First-principles data

The (0001) surface of Ti6Al2O [P-3m1, no. 164] (d_slab = 18.5 Å) was studied in DFT (PBEsol), where its vacuum work function equals 4.50 eV.
The (0001) surface of Ti8Ta6Al [R-3] (11.2 Å film) was studied in r²SCAN+SOC, where its vacuum work function equals 3.45 eV.
The (010) surface of In4GaTe3Se2 [R3m, no. 160] (d_slab = 4.2 Å) was studied in DFT-LDA, where its vacuum work function equals 4.86 eV.
Within DFT (PBEsol), the (100) surface of SrPd4In6 [I-42m, no. 121] (d_slab = 10.5 Å) is found to have a vacuum work function of 4.21 eV.
The (100) surface of ScMnRuSi2 [I-4m2, no. 119] (d_slab = 3.9 Å) was studied in DFT (PBEsol), where its vacuum work function equals 4.47 eV.
The (010) surface of Y5TiN6 [C2/m] (5.0 Å film) was studied in hybrid DFT (HSE06) (remark: doubtful), where its vacuum work function equals 2.22 eV.
Within hybrid DFT (HSE06), the (110) surface of Sc2HfPd3Ge3 [Amm2, no. 38] (d_slab = 5.5 Å) is found to have a vacuum work function of 3.95 eV.
A free-standing 2D crystal of Nb2MoSe6 [C2/m, no. 12] (2 ML) was studied in rev-vdW-DF2, where its vacuum work function equals 5.34 eV.
The (10-11) surface of Cr2Pd2C [R-3m, no. 166] (d_slab = 9.6 Å) was studied in hybrid DFT (HSE06) (remark: doubtful), where its vacuum work function equals 4.36 eV.
The (100) surface of Sc3SiN [P4/mbm, no. 127] (d_slab = 6.0 Å) was studied in hybrid DFT (HSE06), where its vacuum work function equals 2.65 eV.
Within DFT (PBEsol), the (101) surface of SrRhGa [P4/nmm, no. 129] (d_slab = 3.7 Å) is found to have a vacuum work function of 3.19 eV.
The (010) surface of LaPdAuSn2 [P21/m, no. 11] (d_slab = 4.6 Å) was studied in DFT (PBEsol), where its vacuum work function equals 4.23 eV.
Within DFT (r2SCAN), the (001) surface of Ca2Ni [Cmcm, no. 63] (d_slab = 6.0 Å) is found to have a vacuum work function of 2.42 eV.
Within DFT-LDA, the (100) surface of TiNi5Cu2 [I4/mmm, no. 139] (d_slab = 5.4 Å) is found to have a vacuum work function of 4.66 eV.
Within DFT (r2SCAN), the (10-10) surface of LaCu3Ge2 [P63/mmc, no. 194] (d_slab = 3.5 Å) is found to have a vacuum work function of 3.79 eV.
A (11-20)-cut slab of AgZnGa (about 9 Å thick, with copper in place of the outermost silver) was studied in DFT (r2SCAN), where its vacuum work function equals 4.36 eV.